Compound & Symmetry & Theory & Calculated smallest direct gap [eV] \\
\hline
Sr2LuSbO6 & C2/m & PBEsol & 3.740 \\